First-principles data

1. interstitial C atom in a stack of amorphous HfO2 and amorphous SiO2 contacted on both sides by TiN(001) electrodes, with 1.7 additional O atoms per square nanometre, in the electrode's outer plane at interface 1 (with the amorphous HfO2), 8.6×10¹³ per cm²: HSE06 hybrid DFT (remark: one site in one model; includes a wider rearrangement of the stack; only its sign was checked against measurements) change in electron barrier height, ΔΦ_B,n (positive = higher EWF) -0.02 eV
2. O vacancy with 2 H atoms added near the interface between amorphous SiO2 and monolayer MoS2, 1.8 Å into the amorphous SiO2 from interface 1: TASK (remark: one site in one model; shallow levels aren't counted) q (stable for all E_F in the 1L-MoS2 gap) 0.00 e
3. hydroxylated monoclinic HfO2(-111), with 2.3 terminal OH and 2.3 bridging OH per nm², reaction O-H* + GaMe3 → O-GaMe2* + CH4 (first ligand exchange), 1.31 nm² cell: r²SCAN+rVV10 highest occupied level of the slab relative to the vacuum level before the reaction -7.02 eV, slab LUMO energy relative to vacuum before the reaction step -2.18 eV
4. amorphous Ga-Zn oxide (Ga:Zn = 1:2), O atom (bonded to 1 Ga and 2 Zn; 3.15 Å from the defect) at an O vacancy with one H 3.9 Å away (charge -1; as H on metal; the missing O was bonded to 1 Ga and 3 Zn; the metals nearest to the vacant site are Zn at 1.5 Å, Zn at 1.6 Å, Zn at 1.8 Å, Zn at 2.0 Å and Zn at 3.3 Å): r2SCAN meta-GGA (remark: not checked against measurements; a learned potential made the glass; metals trap two of the electrons, and in HSE06 such forms are almost never as stable as charge +1; without the cell's charged background, about 0.2 eV higher per unit of positive charge; with the core hole its sign may differ) initial-state ΔBE(O 1s) vs. the O mean in the defect-free film -0.35 eV, change in the atom's initial-state O 1s binding energy on introducing the defect 0.03 eV
5. amorphous Ga2O3 (a-Ga2O3), O atom (bonded to 3 Ga; 3.65 Å from the defect) at an O vacancy holding two H (charge 0; as two H on metals; the missing O was bonded to 3 Ga; nearest metals Ga at 1.6 Å, Ga at 2.0 Å, Ga at 2.1 Å, Ga at 3.0 Å and Ga at 3.6 Å): r2SCAN meta-GGA (remark: such values missed their lab check; a learned potential made the glass) ¹⁷O quadrupole coupling C_Q (eQV_zz/h) 5.27 MHz, quadrupolar asymmetry parameter η_Q 0.30
6. CC(O)CO(ads) → CC(C)O(ads) + O(ads) on the Ir(100) surface: harmonic transition-state theory on rev-vdW-DF2 (remark: this method missed its lab check on barriers) 200 °C forward rate constant, log10(k/s⁻¹) -0.5, 300 °C forward rate constant, log10(k/s⁻¹) 1.6, 400 °C forward rate constant, log10(k/s⁻¹) 3.1, log10 of the site-normalized backward rate constant in s⁻¹ at unit coverages, 300 °C 5.7
7. Ru(CH3C(O)CHC(CH2)O)(acac)(CO)2 adsorbed on Ru(0001) precovered with 15.7 Si per nm², 1.59 nm² cell, acac: acetylacetonate: optB88-vdW//rev-vdW-DF2 (remark: the same calculation in rev-vdW-DF2 missed its lab check on clean surfaces; an adsorbed state may be short-lived; the search may have missed a lower arrangement of the layer; the clean surface was searched harder than the layer) adsorption energy difference from the bare surface (positive if weaker) 0.88 eV
8. Ge(001)-(2×1), bare except at the reaction site, reaction NH* → N* + H* (decomposition of an adsorbed fragment; the group's H moves to a surface Ge atom that is two bonds from its site) bridging the two atoms of one dimer (Ge and Ge), 2.56 nm² cell: rev-vdW-DF2//r²SCAN+rVV10 (remark: r2SCAN+rVV10 missed its lab check on barriers; a state with two lone dangling bonds may have a lower, spin-polarized form; its electronic state is in doubt; other bonds change too; the forward barrier counts from a state in which a bond has already changed; the surface rearranged as it relaxed) backward reaction barrier 0.74 eV
9. otherwise clean Si(001)-(2×1) with rebonded SB step edges, reaction BH2* → BH* + H* (decomposition of an adsorbed fragment; the group's H moves to a surface Si atom that is three or more bonds from its site, and its B atom bonds to a surface Si atom that is two bonds from its site) at two neighbouring rebonded atoms at a step's foot (Si-BH2 and Si-H), 4.73 nm² cell: rev-vdW-DF2//r²SCAN+rVV10 (remark: r2SCAN+rVV10 missed its lab check on barriers; a bare dimer is flat rather than buckled in some state; a spin crossing wasn't calculated; its electronic state is in doubt; the steps were kept buckled, though a level form with spins is lower in some methods; the surface rearranged as it relaxed) activation energy E_a 2.17 eV, backward reaction barrier 2.41 eV
10. amorphous multicomponent oxide with In, Ga and Zn cations in a mole ratio of 2:1:1, In atom (neighbours O at 2.06, 2.11, 2.14 and 2.24 Å; H at 1.81 Å; nearest metal Ga at 3.05 Å; 1.81 Å from the defect) at an O vacancy holding one H (charge +1; as H on metal; the missing O was bonded to 3 In; nearest metals In at 1.9 Å, In at 2.1 Å, In at 2.3 Å, In at 3.1 Å and Ga at 3.3 Å): LAK on r²SCAN geometries (remark: such values missed their lab check, which had only other elements; a learned potential made the glass) ¹¹⁵In quadrupolar coupling constant C_Q 363 MHz, quadrupolar asymmetry parameter η_Q 0.50
11. Al(CH3)2Br* → Al(CH3)2* + Br* on the Al-terminated D0₂₃ ZrAl3(110) surface: optB88-vdW//rev-vdW-DF2 (remark: the same calculation in rev-vdW-DF2 missed its lab check) activation energy from the adsorbed reactant 0.04 eV, energy of the activated complex relative to the reactant in the gas phase -1.44 eV
12. α-cristobalite SiO2(101) surface with 4.9 single silanol groups per nm², N atom (in C6H17HfN2S; bonded to 2 C and Hf; one of 2 alike) of the adsorbed product of the step O-Hf(NEtMe)3* + H2S → O-Hf(NEtMe)2(SH)* + HNEtMe (earlier: Hf(NEtMe)4 binds at O-H and loses NEtMe as HNEtMe), coverage 0.61 per nm²: PBEsol ΔSCF on r²SCAN+rVV10 geometries (remark: not checked against measurements; the product may have lower forms) N 1s core-electron binding energy (CEBE) relative to that of N with 2 C and one Hf as bonded neighbors in the free TEMAH molecule 0.02 eV